Simulation summary

At the r2SCAN level, ThMn12-type Co$_{12}$Y shows a ⟨q$_{Bader}$⟩(Y) of 1.70 e and a ⟨q$_{Bader}$⟩(Co) of -0.14 e.

At the r2SCAN+U level, F$_{6}$PuRbZn (Imma) shows a ⟨q$_{Bader}$⟩(Rb) of 0.92 e, a ⟨q$_{Bader}$⟩(Zn) of 1.51 e, a ⟨q$_{Bader}$⟩(Pu) of 2.33 e and a ⟨q$_{Bader}$⟩(F) of -0.79 e.

According to r2SCAN, AgZn$_{8}$ (I4/mmm) has a ⟨q$_{Bader}$⟩(Ag) of -0.34 e and a ⟨q$_{Bader}$⟩(Zn) of 0.04 e.

At the r2SCAN+rVV10 level, FrCuCm$_{2}$S$_{4}$ (Cmcm) shows a ⟨q$_{Bader}$⟩(Fr) of 0.79 e, a ⟨q$_{Bader}$⟩(Cu) of 0.47 e, an average Bader charge of Cm of 1.83 e and a ⟨q$_{Bader}$⟩(S) of -1.23 e.

According to r2SCAN+U, HfO$_{7}$Si$_{2}$V (C2) has a ⟨q$_{Bader}$⟩(Hf) of 2.78 e, a ⟨q$_{Bader}$⟩(V) of 1.58 e, a ⟨q$_{Bader}$⟩(Si) of 3.34 e and a ⟨q$_{Bader}$⟩(O) of -1.58 e.

According to r2SCAN+rVV10, SiC2N6H12F6 (C2/m) has a ⟨q$_{Bader}$⟩(Si) of 3.41 e, a ⟨q$_{Bader}$⟩(C) of 1.86 e, a ⟨q$_{Bader}$⟩(N) of -1.33 e, a ⟨q$_{Bader}$⟩(H) of 0.50 e and a ⟨q$_{Bader}$⟩(F) of -0.87 e.

According to r2SCAN, Sr2Ag5Zn2 (P4/mmm) has a ⟨q$_{Bader}$⟩(Sr) of 1.38 e, a ⟨q$_{Bader}$⟩(Ag) of -0.52 e and a ⟨q$_{Bader}$⟩(Zn) of -0.08 e.

At the r2SCAN+rVV10 level, SnTe$_{3}$ (Cmcm) shows a ⟨q$_{Bader}$⟩(Sn) of 0.71 e and a ⟨q$_{Bader}$⟩(Te) of -0.24 e.

According to r2SCAN, ordered Sr$_{0.5}$Ca$_{0.5}$Pd (P4/mmm) has a ⟨q$_{Bader}$⟩(Sr) of 1.29 e, a ⟨q$_{Bader}$⟩(Ca) of 1.34 e and a ⟨q$_{Bader}$⟩(Pd) of -1.32 e.

According to r2SCAN, Ge$_{2}$Ni$_{8}$Pt (Immm) has a ⟨q$_{Bader}$⟩(Ni) of 0.05 e, a ⟨q$_{Bader}$⟩(Pt) of -0.67 e and a ⟨q$_{Bader}$⟩(Ge) of 0.15 e.

According to r2SCAN, Y3Co3Al (Cmcm) has a ⟨q$_{Bader}$⟩(Y) of 1.47 e, a ⟨q$_{Bader}$⟩(Co) of -1.64 e and a ⟨q$_{Bader}$⟩(Al) of 0.51 e.

According to r2SCAN+rVV10, BaMgS$_{2}$ (P2$_{1}$/c) has a ⟨q$_{Bader}$⟩(Ba) of 1.47 e, a ⟨q$_{Bader}$⟩(Mg) of 1.68 e and a ⟨q$_{Bader}$⟩(S) of -1.58 e.

At the r2SCAN+rVV10 level, C$_{12}$H$_{12}$N$_{2}$O$_{3}$S (P-1) shows a ⟨q$_{Bader}$⟩(C) of 0.17 e, a ⟨q$_{Bader}$⟩(H) of 0.07 e, a ⟨q$_{Bader}$⟩(O) of -0.71 e, a ⟨q$_{Bader}$⟩(N) of -0.44 e and a ⟨q$_{Bader}$⟩(S) of 0.11 e.

At the r2SCAN level, F$_{6}$HgZr (Fm-3m) shows a ⟨q$_{Bader}$⟩(Hg) of 1.46 e, a ⟨q$_{Bader}$⟩(Zr) of 2.90 e and a ⟨q$_{Bader}$⟩(F) of -0.73 e.

According to r2SCAN, IrNpSn (Amm2) has a ⟨q$_{Bader}$⟩(Np) of 1.42 e, a ⟨q$_{Bader}$⟩(Ir) of -1.57 e and a ⟨q$_{Bader}$⟩(Sn) of 0.15 e.

According to r2SCAN, CsH$_{8}$K$_{3}$Zn$_{2}$ (P-3m1) has a ⟨q$_{Bader}$⟩(Cs) of 0.81 e, a ⟨q$_{Bader}$⟩(K) of 0.83 e, a ⟨q$_{Bader}$⟩(Zn) of 0.57 e and a ⟨q$_{Bader}$⟩(H) of -0.55 e.

At the r2SCAN+rVV10 level, Rb$_{4}$S$_{4}$V (P4$_{2}$/nmc) shows a ⟨q$_{Bader}$⟩(Rb) of 0.81 e, a ⟨q$_{Bader}$⟩(V) of 1.56 e and a ⟨q$_{Bader}$⟩(S) of -1.20 e.

At the r2SCAN level, CaIn$_{2}$Pt$_{4}$Y (P-6m2) shows a ⟨q$_{Bader}$⟩(Ca) of 1.41 e, a ⟨q$_{Bader}$⟩(Y) of 1.84 e, a ⟨q$_{Bader}$⟩(Pt) of -1.14 e and a ⟨q$_{Bader}$⟩(In) of 0.65 e.

According to r2SCAN, Mo$_{2}$Nb$_{2}$Ti$_{5}$ (C2/m) has a ⟨q$_{Bader}$⟩(Ti) of 0.84 e, a ⟨q$_{Bader}$⟩(Nb) of -0.47 e and a ⟨q$_{Bader}$⟩(Mo) of -1.63 e.

At the r2SCAN level, Co$_{3}$Gd$_{2}$Ge$_{5}$ (C2/c) shows a ⟨q$_{Bader}$⟩(Gd) of 1.55 e, a ⟨q$_{Bader}$⟩(Co) of -0.36 e and a ⟨q$_{Bader}$⟩(Ge) of -0.40 e.

At the r2SCAN+U level, F$_{6}$MoNa$_{2}$ (P4$_{2}$/mnm) shows a ⟨q$_{Bader}$⟩(Na) of 0.91 e, a ⟨q$_{Bader}$⟩(Mo) of 2.64 e and a ⟨q$_{Bader}$⟩(F) of -0.74 e.

According to r2SCAN, Mg$_{4}$Rh$_{3}$ (I4/mmm) has a ⟨q$_{Bader}$⟩(Mg) of 1.53 e and a ⟨q$_{Bader}$⟩(Rh) of -2.04 e.

According to r2SCAN+rVV10, Cs3TlCe2Te6 (C2/m) has a ⟨q$_{Bader}$⟩(Cs) of 0.76 e, a ⟨q$_{Bader}$⟩(Tl) of 0.43 e, a ⟨q$_{Bader}$⟩(Ce) of 1.71 e and a ⟨q$_{Bader}$⟩(Te) of -1.02 e.

According to r2SCAN, CmP$_{5}$ (P2$_{1}$/m) has an average Bader charge of Cm of 1.70 e and a ⟨q$_{Bader}$⟩(P) of -0.34 e.